formula	symmetry	system	functional	remark	result	measured
ilmenite-type GeO3Zn	-	-	DFT (PBE)	without LO-TO splitting	highest phonon wavenumber at q = 0 (without LO–TO splitting) 652 cm^-1	-
RbNaTiF6	F-43m	-	rSCAN	-	calculated smallest direct gap 5.265 eV	-
orthorhombic Al2AsB2N3	Pmm2, orthorhombic	-	PBE0	-	calculated band gap 2.56 eV	-
monoclinic O6Ta2Zn	C2/m, monoclinic	at 15 GPa	PBE0@PBE	-	calculated band gap 6.33 eV	O6Ta2Zn (Pbcn) at ambient pressure: band gap = 4.36 eV
tetragonal Co3Mn2Pt2	I4/mmm, tetragonal	-	DFT (PBE)	-	enthalpy of formation -0.02 eV atom⁻¹	-
cubic HfMo4Zr	F-43m, cubic	-	DFT (PBE)	-	cell parameter a 7.590 angstrom; ρ 9.928 g/cc; average nearest-neighbor distance 2.838 angstrom; d_min(Hf–first shell) 3.147 angstrom; longest Hf–X distance (X = first-shell neighbor) 3.286 angstrom	-
monoclinic CoF11KZr2	C2/m, monoclinic	-	PBE+U	-	enthalpy of formation -3.64 eV atom⁻¹	-
In8SeSTe6	Cmm2	+3% uniaxial strain along [001]	PET-MAD-S 1.6 (machine-learned potential)	-	elastic strain energy 2.337 meV per atom; uniaxial stress (tension positive) 0.750 GPa	-
hexagonal CNa6Se	P-6m2, hexagonal	-	DFT (PBEsol)	-	enthalpy of formation 0.15 eV atom⁻¹	-
NbWSe4	-	sheet, +0.5% biaxial strain in its plane	DFT (PBE)	-	DOS near EF (about ±0.2 eV) 0.567 states/eV per atom	-
tetragonal Ba2O6SnTi	P4/mmm, tetragonal	+1.5% isotropic strain within the (001) plane	HSE06 hybrid DFT	-	calculated band gap 3.26 eV	-
monoclinic AlGa3O6	Cm, monoclinic	-1.5% isotropic strain within the (010) plane	DFT (PBEsol)	-	longest Al–X distance (X = first-shell neighbor) 1.792 angstrom; out-of-plane strain ε⊥ for the (010) orientation 0.924 %	-